Relaxed structures from a DFT study of interstitial Cu at the perfect basal screw dislocation in GaN (P63mc)

They can include metastable forms and reference structures, such as a clean host or a free molecule. Learned potentials proposed many of the starting structures, and made any amorphous part.

The defect in the perfect supercell (CuGa288N288), relaxed in r2SCAN:
577
Lattice="16.5425 -15.5511 0 16.5425 15.5511 0 0 0 12.7345" pbc="T T T"
N 20.224 -10.989 0
Ga 18.382 -10.357 -0.001
N 12.863 -8.397 0
N 18.381 -8.405 -0.001
N 23.892 -8.418 0
Ga 14.705 -7.766 0
Ga 20.219 -7.772 -0.001
N 9.201 -5.826 -0.001
N 14.707 -5.815 0
N 20.219 -5.82 0
N 25.731 -5.828 0
Ga 12.87 -5.18 -0.001
Ga 18.382 -5.181 0.001
Ga 23.892 -5.188 0
N 7.357 -3.239 -0.001
N 12.867 -3.228 0
N 18.381 -3.229 0
N 23.892 -3.235 0
Ga 9.195 -2.594 0
Ga 14.705 -2.592 0
Ga 20.218 -2.595 0
Ga 25.726 -2.597 -0.001
N 3.663 -0.652 -0.001
N 9.186 -0.642 0.001
N 14.703 -0.638 0.001
N 20.218 -0.642 0
N 31.22 -0.612 0.007
Ga 7.349 -0.004 0.001
Ga 12.864 -0.004 0
Ga 18.38 -0.006 0.001
Ga 23.892 -0.008 -0.001
N 7.348 1.948 0.001
N 18.381 1.949 0.001
N 23.897 1.944 -0.001
N 12.864 1.95 0
Ga 9.186 2.586 0
Ga 14.701 2.584 0.002
Ga 25.732 2.589 -0.001
N 9.187 4.54 0
N 14.702 4.542 0.004
N 25.738 4.541 -0.001
Ga 7.349 5.18 0
Ga 12.857 5.167 0
Ga 18.385 5.169 -0.001
N 12.857 7.122 0
Ga 9.186 7.769 0
N 15.57 -13.421 1.592
Ga 17.474 -12.943 1.592
N 11.949 -10.995 1.592
N 17.463 -10.986 1.592
Ga 15.624 -10.353 1.592
Ga 21.141 -10.356 1.592
N 10.112 -8.414 1.592
N 15.623 -8.401 1.592
N 21.138 -8.406 1.592
Ga 11.947 -7.764 1.592
Ga 17.463 -7.769 1.592
Ga 22.975 -7.776 1.592
N 6.453 -5.837 1.592
N 11.951 -5.815 1.592
N 17.463 -5.817 1.592
N 22.976 -5.823 1.592
Ga 10.115 -5.183 1.592
Ga 15.625 -5.18 1.592
Ga 21.137 -5.185 1.592
Ga 26.644 -5.19 1.592
N 4.599 -3.255 1.592
N 10.111 -3.231 1.592
N 15.624 -3.227 1.592
N 21.137 -3.232 1.592
N 26.645 -3.236 1.592
Ga 6.444 -2.599 1.592
Ga 11.949 -2.592 1.592
Ga 17.462 -2.593 1.592
Ga 22.973 -2.597 1.592
Ga 28.473 -2.589 1.592
N 6.424 -0.647 1.592
N 11.945 -0.64 1.592
N 17.46 -0.639 1.592
N 22.975 -0.644 1.592
N 28.479 -0.636 1.592
N 0.88 -0.246 1.591
Ga 4.585 -0.002 1.592
Ga 10.106 -0.004 1.592
Ga 15.622 -0.004 1.592
Ga 21.137 -0.007 1.592
Ga 26.639 0 1.592
Ga 32.03 0.26 1.591
N 10.104 1.948 1.592
N 21.139 1.948 1.592
N 4.588 1.952 1.592
N 15.624 1.951 1.592
N 26.65 1.952 1.592
Ga 6.429 2.589 1.592
Ga 11.942 2.583 1.592
Ga 17.461 2.584 1.592
Ga 22.981 2.577 1.592
Ga 28.483 2.606 1.592
N 6.431 4.542 1.592
N 11.941 4.536 1.592
N 17.463 4.545 1.592
N 22.987 4.529 1.592
Ga 21.152 5.149 1.592
Ga 10.103 5.176 1.592
Ga 15.625 5.176 1.592
Ga 26.652 5.185 1.592
N 10.105 7.13 1.592
N 21.162 7.098 1.592
N 15.634 7.153 1.592
Ga 11.94 7.763 1.592
Ga 17.477 7.755 1.592
Ga 22.996 7.759 1.592
N 11.945 9.72 1.592
N 17.503 9.83 1.592
Ga 15.543 10.243 1.592
Ga 21.166 10.341 1.592
Ga 17.715 11.995 1.591
N 15.523 12.194 1.592
Cu 16.507 13.764 1.595
N 18.392 -13.542 3.207
Ga 14.673 -12.887 3.219
N 14.695 -10.955 3.198
N 20.224 -10.989 3.184
Ga 18.382 -10.357 3.185
Ga 12.855 -10.343 3.187
N 12.864 -8.397 3.184
N 18.381 -8.405 3.185
N 23.892 -8.418 3.184
Ga 9.199 -7.779 3.186
Ga 14.705 -7.766 3.184
Ga 20.219 -7.772 3.185
N 9.201 -5.826 3.185
N 14.707 -5.815 3.184
N 20.22 -5.82 3.184
N 25.731 -5.828 3.184
Ga 7.367 -5.192 3.186
Ga 12.87 -5.18 3.185
Ga 18.382 -5.181 3.184
Ga 23.892 -5.188 3.184
N 7.357 -3.239 3.185
N 12.867 -3.228 3.184
N 18.381 -3.229 3.184
N 23.892 -3.235 3.184
N 29.382 -3.239 3.191
Ga 3.717 -2.601 3.199
Ga 9.195 -2.594 3.184
Ga 14.705 -2.592 3.184
Ga 20.218 -2.595 3.184
Ga 25.726 -2.596 3.185
N 3.663 -0.652 3.184
N 9.186 -0.642 3.183
N 14.703 -0.638 3.184
N 20.218 -0.642 3.184
N 25.73 -0.644 3.185
N 31.221 -0.612 3.176
Ga 7.349 -0.004 3.183
Ga 12.864 -0.004 3.184
Ga 18.38 -0.006 3.184
Ga 23.892 -0.008 3.185
Ga 29.375 0.015 3.193
Ga 1.844 0.056 3.2
N 7.348 1.948 3.183
N 18.381 1.949 3.183
N 23.897 1.944 3.185
N 12.864 1.95 3.184
N 29.398 1.967 3.187
Ga 3.685 2.614 3.188
Ga 9.186 2.586 3.184
Ga 14.701 2.584 3.182
Ga 20.22 2.579 3.185
Ga 25.732 2.589 3.185
N 9.186 4.539 3.184
N 14.702 4.542 3.18
N 20.221 4.536 3.187
N 25.738 4.541 3.185
Ga 7.349 5.18 3.184
Ga 12.857 5.167 3.184
Ga 18.385 5.169 3.185
Ga 23.901 5.172 3.185
N 12.857 7.122 3.184
N 18.39 7.144 3.186
N 23.904 7.126 3.186
Ga 14.691 7.736 3.201
Ga 20.262 7.714 3.189
Ga 9.186 7.769 3.184
N 14.687 9.691 3.207
N 20.293 9.659 3.197
Ga 12.844 10.354 3.191
Ga 14.654 12.95 3.226
Ga 18.479 10.194 3.338
N 18.485 12.159 3.296
N 15.621 -13.586 4.771
Ga 17.46 -12.931 4.785
N 11.947 -11.001 4.778
N 17.457 -10.984 4.781
Ga 21.139 -10.362 4.779
Ga 15.624 -10.339 4.787
N 10.114 -8.416 4.777
N 15.625 -8.394 4.779
N 21.137 -8.411 4.777
Ga 11.95 -7.769 4.779
Ga 17.465 -7.766 4.777
Ga 22.975 -7.778 4.776
N 6.459 -5.838 4.783
N 11.952 -5.818 4.777
N 17.464 -5.816 4.776
N 22.975 -5.825 4.776
Ga 10.116 -5.184 4.777
Ga 15.626 -5.18 4.776
Ga 21.137 -5.185 4.776
Ga 26.642 -5.191 4.779
N 4.621 -3.246 4.788
N 10.111 -3.232 4.776
N 15.624 -3.228 4.775
N 21.137 -3.233 4.776
N 26.642 -3.238 4.779
Ga 6.452 -2.595 4.782
Ga 11.949 -2.592 4.775
Ga 17.462 -2.593 4.775
Ga 22.973 -2.597 4.776
Ga 28.47 -2.594 4.788
N 0.917 -0.652 4.764
N 6.431 -0.644 4.776
N 11.944 -0.64 4.775
N 17.46 -0.64 4.775
N 22.975 -0.645 4.777
N 28.479 -0.642 4.783
Ga 4.594 -0.003 4.776
Ga 10.106 -0.004 4.775
Ga 15.622 -0.004 4.775
Ga 21.137 -0.009 4.776
Ga 26.64 -0.002 4.78
Ga 32.165 0.012 4.771
N 4.595 1.949 4.776
N 10.105 1.949 4.775
N 21.14 1.945 4.775
N 26.648 1.95 4.778
N 15.622 1.951 4.775
Ga 6.432 2.589 4.777
Ga 11.943 2.583 4.776
Ga 17.462 2.581 4.775
Ga 22.979 2.579 4.776
Ga 28.48 2.599 4.783
N 6.431 4.541 4.777
N 11.943 4.537 4.777
N 17.463 4.539 4.775
N 22.984 4.531 4.777
Ga 10.104 5.176 4.776
Ga 15.617 5.156 4.78
Ga 21.148 5.157 4.784
Ga 26.652 5.184 4.778
N 10.104 7.13 4.776
N 15.616 7.108 4.784
N 21.155 7.108 4.79
Ga 17.451 7.716 4.804
Ga 11.939 7.763 4.779
Ga 22.992 7.76 4.781
N 11.94 9.719 4.781
N 17.442 9.665 4.829
Ga 15.617 10.348 4.786
Ga 21.178 10.354 4.795
N 15.625 12.306 4.773
Ga 17.465 12.947 4.769
N 18.375 -13.602 6.367
Ga 14.704 -12.953 6.371
N 14.705 -11.001 6.369
N 20.216 -11.008 6.367
Ga 12.868 -10.362 6.369
Ga 18.382 -10.358 6.371
N 12.87 -8.411 6.367
N 18.382 -8.408 6.369
N 23.892 -8.419 6.368
Ga 9.199 -7.78 6.37
Ga 14.706 -7.765 6.37
Ga 20.219 -7.773 6.369
N 9.202 -5.827 6.37
N 14.707 -5.815 6.369
N 20.219 -5.821 6.368
N 25.729 -5.829 6.369
Ga 7.37 -5.19 6.373
Ga 12.871 -5.18 6.368
Ga 18.382 -5.181 6.368
Ga 23.891 -5.189 6.369
N 7.362 -3.237 6.372
N 12.868 -3.228 6.367
N 18.38 -3.229 6.367
N 23.891 -3.236 6.369
N 29.41 -3.236 6.367
Ga 3.68 -2.601 6.368
Ga 9.198 -2.594 6.37
Ga 14.706 -2.592 6.367
Ga 20.218 -2.596 6.367
Ga 25.725 -2.597 6.371
N 3.672 -0.648 6.366
N 9.188 -0.642 6.368
N 14.703 -0.64 6.366
N 20.218 -0.643 6.367
N 25.73 -0.645 6.371
N 31.248 -0.642 6.362
Ga 1.835 -0.004 6.365
Ga 7.351 -0.003 6.368
Ga 12.864 -0.005 6.367
Ga 18.38 -0.008 6.367
Ga 23.892 -0.008 6.369
Ga 29.407 0.001 6.368
N 7.349 1.948 6.368
N 12.862 1.947 6.367
N 18.38 1.945 6.367
N 23.896 1.945 6.369
N 29.409 1.953 6.367
Ga 3.673 2.59 6.367
Ga 9.187 2.587 6.368
Ga 14.7 2.579 6.369
Ga 20.221 2.575 6.369
Ga 25.731 2.587 6.37
N 9.187 4.539 6.368
N 14.699 4.532 6.37
N 20.223 4.527 6.371
N 25.737 4.539 6.369
Ga 7.349 5.179 6.368
Ga 12.861 5.172 6.369
Ga 18.387 5.156 6.374
Ga 23.901 5.173 6.37
N 12.862 7.127 6.369
N 18.391 7.108 6.377
N 23.905 7.126 6.371
Ga 9.185 7.768 6.368
Ga 14.697 7.76 6.373
Ga 20.227 7.756 6.37
N 14.699 9.716 6.37
N 20.223 9.713 6.367
Ga 12.86 10.36 6.37
Ga 18.387 10.356 6.392
N 18.379 12.308 6.367
Ga 14.704 12.957 6.373
N 15.622 -13.599 7.959
Ga 17.462 -12.958 7.959
N 11.95 -11.007 7.959
N 17.462 -11.005 7.959
Ga 15.625 -10.361 7.959
Ga 21.136 -10.37 7.959
N 10.117 -8.418 7.959
N 15.625 -8.409 7.959
N 21.136 -8.417 7.959
Ga 11.953 -7.774 7.959
Ga 17.463 -7.769 7.959
Ga 22.973 -7.78 7.959
N 6.441 -5.832 7.959
N 11.955 -5.822 7.959
N 17.462 -5.817 7.959
N 22.973 -5.827 7.959
Ga 10.121 -5.185 7.959
Ga 15.626 -5.178 7.959
Ga 21.136 -5.185 7.959
Ga 26.647 -5.19 7.959
N 4.597 -3.242 7.959
N 10.116 -3.233 7.959
N 15.624 -3.227 7.959
N 21.135 -3.233 7.959
N 26.652 -3.236 7.959
Ga 6.438 -2.597 7.959
Ga 11.952 -2.592 7.959
Ga 17.462 -2.594 7.959
Ga 22.972 -2.598 7.959
Ga 28.487 -2.595 7.959
N 0.917 -0.645 7.959
N 6.429 -0.645 7.959
N 11.945 -0.641 7.959
N 17.46 -0.641 7.959
N 22.974 -0.646 7.959
N 28.492 -0.643 7.959
Ga 4.592 -0.005 7.959
Ga 10.108 -0.003 7.959
Ga 15.621 -0.008 7.959
Ga 21.137 -0.011 7.959
Ga 26.651 -0.004 7.959
Ga 32.165 0 7.959
N 4.59 1.948 7.959
N 10.106 1.949 7.959
N 15.621 1.944 7.959
N 21.14 1.941 7.959
N 26.654 1.948 7.959
Ga 6.429 2.588 7.959
Ga 11.943 2.584 7.959
Ga 17.459 2.574 7.959
Ga 22.976 2.581 7.959
Ga 28.49 2.592 7.959
N 6.43 4.54 7.959
N 11.943 4.538 7.959
N 17.458 4.527 7.959
N 22.98 4.535 7.959
Ga 10.105 5.176 7.959
Ga 15.621 5.167 7.959
Ga 21.144 5.168 7.959
Ga 26.656 5.181 7.959
N 10.106 7.13 7.959
N 15.624 7.123 7.959
N 21.146 7.123 7.959
Ga 11.94 7.766 7.959
Ga 17.463 7.753 7.959
Ga 22.985 7.765 7.959
N 11.944 9.721 7.959
N 17.457 9.709 7.959
Ga 15.62 10.356 7.959
Ga 21.149 10.356 7.959
N 15.625 12.31 7.959
Ga 17.463 12.956 7.959
Ga 14.704 -12.953 9.547
N 14.705 -11.001 9.549
Ga 12.868 -10.362 9.549
Ga 18.382 -10.358 9.548
N 18.382 -8.408 9.549
Ga 9.199 -7.78 9.549
Ga 14.706 -7.765 9.548
Ga 20.219 -7.773 9.55
N 9.202 -5.827 9.548
N 25.729 -5.829 9.549
Ga 7.37 -5.19 9.545
N 7.362 -3.237 9.546
N 23.891 -3.236 9.55
Ga 3.68 -2.601 9.55
Ga 9.198 -2.594 9.549
Ga 25.725 -2.597 9.547
N 25.73 -0.645 9.548
Ga 7.351 -0.003 9.55
Ga 23.892 -0.008 9.549
N 7.349 1.948 9.55
N 23.896 1.945 9.549
Ga 14.7 2.579 9.55
Ga 20.221 2.575 9.549
Ga 25.731 2.587 9.548
N 14.699 4.532 9.548
N 20.223 4.527 9.547
N 25.737 4.539 9.549
Ga 18.387 5.156 9.545
Ga 23.901 5.173 9.549
N 12.862 7.127 9.55
N 18.391 7.108 9.541
N 23.905 7.126 9.547
Ga 14.697 7.76 9.545
Ga 20.227 7.756 9.548
N 14.699 9.716 9.548
Ga 12.86 10.36 9.549
Ga 18.387 10.356 9.527
Ga 14.704 12.956 9.545
N 18.375 -13.602 9.551
N 20.216 -11.008 9.552
N 12.87 -8.411 9.551
N 23.892 -8.419 9.551
N 14.707 -5.815 9.55
N 20.219 -5.821 9.551
Ga 12.871 -5.18 9.55
Ga 18.382 -5.181 9.551
Ga 23.891 -5.189 9.55
N 12.868 -3.228 9.551
N 18.38 -3.229 9.551
N 29.41 -3.236 9.551
Ga 14.706 -2.592 9.552
Ga 20.217 -2.596 9.551
N 3.672 -0.648 9.552
N 9.188 -0.642 9.551
N 14.703 -0.64 9.552
N 20.217 -0.643 9.552
N 31.248 -0.642 9.556
Ga 1.835 -0.004 9.552
Ga 12.864 -0.005 9.551
Ga 18.379 -0.008 9.552
Ga 29.407 0.001 9.55
N 12.862 1.947 9.551
N 18.38 1.945 9.552
N 29.409 1.953 9.552
Ga 3.673 2.59 9.551
Ga 9.187 2.587 9.55
N 9.187 4.539 9.551
Ga 7.349 5.179 9.55
Ga 12.861 5.172 9.55
Ga 9.185 7.768 9.55
N 20.223 9.713 9.552
N 18.379 12.308 9.55
N 15.621 -13.586 11.147
Ga 17.46 -12.931 11.133
N 11.947 -11.001 11.14
N 17.457 -10.984 11.138
Ga 21.139 -10.362 11.14
Ga 15.624 -10.339 11.132
N 10.114 -8.416 11.141
N 15.625 -8.394 11.139
N 21.137 -8.411 11.141
Ga 11.95 -7.769 11.139
Ga 17.465 -7.766 11.142
Ga 22.974 -7.778 11.142
N 6.459 -5.837 11.136
N 11.952 -5.818 11.141
N 17.464 -5.816 11.143
N 22.975 -5.825 11.143
Ga 10.116 -5.184 11.141
Ga 15.626 -5.18 11.143
Ga 21.137 -5.185 11.143
Ga 26.642 -5.191 11.14
N 4.621 -3.246 11.13
N 10.111 -3.232 11.142
N 15.624 -3.228 11.143
N 21.137 -3.233 11.143
N 26.642 -3.238 11.139
Ga 6.452 -2.595 11.136
Ga 11.949 -2.592 11.143
Ga 17.462 -2.593 11.143
Ga 22.973 -2.597 11.142
Ga 28.47 -2.594 11.13
N 6.431 -0.644 11.143
N 11.944 -0.64 11.143
N 17.46 -0.64 11.144
N 22.975 -0.645 11.142
N 28.479 -0.642 11.136
Ga 4.594 -0.003 11.142
Ga 10.106 -0.004 11.143
Ga 15.622 -0.004 11.143
Ga 21.137 -0.009 11.143
Ga 26.64 -0.002 11.138
Ga 32.165 0.011 11.147
N 4.595 1.949 11.142
N 10.105 1.949 11.143
N 21.14 1.945 11.143
N 26.648 1.95 11.14
N 15.622 1.951 11.144
Ga 6.432 2.589 11.141
Ga 11.943 2.583 11.142
Ga 17.462 2.581 11.143
Ga 22.979 2.579 11.142
Ga 28.48 2.599 11.136
N 6.431 4.542 11.142
N 11.943 4.537 11.142
N 17.463 4.539 11.144
N 22.984 4.531 11.142
Ga 10.104 5.176 11.142
Ga 15.617 5.156 11.138
Ga 21.148 5.157 11.134
Ga 26.652 5.183 11.14
N 10.105 7.13 11.142
N 15.616 7.108 11.134
N 21.155 7.108 11.128
Ga 17.451 7.716 11.114
Ga 11.939 7.763 11.139
Ga 22.992 7.76 11.137
N 11.94 9.719 11.138
N 17.442 9.665 11.089
Ga 15.617 10.348 11.133
Ga 21.178 10.354 11.123
N 15.625 12.306 11.145
Ga 17.465 12.947 11.149
N 0.917 -0.651 11.153
Ga 18.48 10.194 12.58
N 18.485 12.159 12.621
N 18.392 -13.543 12.712
Ga 14.673 -12.886 12.699
N 14.695 -10.955 12.72
Ga 12.855 -10.343 12.731
Ga 9.198 -7.779 12.733
Ga 7.367 -5.192 12.732
N 29.382 -3.239 12.727
Ga 3.718 -2.601 12.72
N 25.73 -0.644 12.733
Ga 29.375 0.015 12.725
Ga 1.845 0.055 12.717
N 29.398 1.967 12.731
Ga 3.685 2.614 12.73
Ga 20.22 2.579 12.733
N 20.221 4.536 12.732
Ga 23.901 5.172 12.733
N 18.39 7.144 12.732
N 23.904 7.126 12.732
Ga 14.691 7.737 12.717
Ga 20.262 7.714 12.729
N 14.687 9.691 12.712
N 20.293 9.659 12.722
Ga 12.844 10.355 12.727
Ga 14.655 12.95 12.692
